Computed values

- the gas-phase dissociation SnMe2(tBu)⁻ → SnMe(tBu)⁻ + CH3: ωB97M-V//ωB97X-D3(BJ) (remark: not checked against measurements) dissociation energy (T = 0 K) 2.54 eV
- gas-phase dissociation AuCl(PMe3)⁺ → AuCl⁺ + PMe3: ωB97M-V//ωB97X-D3(BJ) (remark: not checked against measurements) dissociation energy (T = 0 K) 4.37 eV